Task: estimate the r2SCAN+rVV10 result for Rb6AuI3Br2 (C2/m).
Answer: computed energy gap 3.79 eV

Task: estimate the DFT-HSE06 result for K5V3Cl12 (P-62m).
Answer: computed energy gap 0.00 eV